First-principles data

dissociative electron ionisation of an isolated PdO molecule into Pd⁺, neutral O and 2 outgoing electrons; B2GP-PLYP-D3(BJ)//ωB97X-D3(BJ) (remark: not checked against measurements; includes a large, rough spin-orbit shift); thermochemical threshold Eth(0 K) 10.37 eV
the gas-phase ion-pair formation e⁻ + B(CF3)2 → B(CF3)⁻ + CF3⁺ + e⁻; ωB97M-V//ωB97X-D3(BJ) (remark: not checked against measurements); thermochemical threshold Eth(0 K) 11.14 eV